Calculations on Y2ZrRu in Imm2 with DFT (r2SCAN) yield a calculated band gap of 0.00 eV.